Calculated properties

Within RPBE//rev-vdW-DF2, the reaction CH3NHCH* → CH3NHC* + H* on Co(0001) is found to have an activation energy from the adsorbed reactant of 0.03 eV.